formula, space group, system, functional, result
Sb4Se3, R-3m, "+2% uniaxial strain along [1-100], other dimensions held", r2SCAN meta-GGA, computed band gap 0.00 eV
LaAgMg₅, "P4/mmm, tetragonal", -, DFT (PBEsol), elastic Debye temperature 248.0 K